DFT results

[r²SCAN] tetragonal Sn2YZn [P4/nmm]: ΔEf = -0.5 eV/atom
[GGA-PBEsol] monoclinic As2Ba2CaCd2MgP2 [Cm]: ΔEf = -0.9 eV/atom
[r²SCAN] trigonal MnO6PbW [P312]: ΔEf = -2.0 eV/atom
[GAM] orthorhombic MoNi3 [Pmmm]: ΔEf = 0.1 eV/atom